C$_{16}$H$_{11}$CdIN$_{2}$O (P$\bar{1}$, no. 2) was studied in r2SCAN+rVV10, where its bulk modulus equals 10 GPa. Within DFT-r2SCAN, Mo8 V1 W3 (Immm, no. 71) is found to have a plasma frequency of 7.25 eV, a rms Fermi velocity of 8.12 ×10⁵ m/s, a resistivity times mean free path of 8.00 ×10⁻¹⁶ Ω m², a lowest plasma frequency of 7.21 eV, a highest plasma frequency of 7.31 eV and a resistivity times mean free path along best axis of 7.73 ×10⁻¹⁶ Ω m². Ca1 Rh4 Sc3 (R$\bar{3}$m, no. 166) was studied in DFT-r2SCAN, where its interband ε2 (0.5 eV) equals 43, its interband ε2 (0.75 eV) equals 40, its interband ε2 (1 eV) equals 39, its interband ε2 (1.25 eV) equals 26, its interband ε2 (1.5 eV) equals 15 and its interband ε2 (2 eV) equals 11. Within DFT-HSE06, KBiP2Se6 (P21) is found to have a theoretical band gap of 2.52 eV.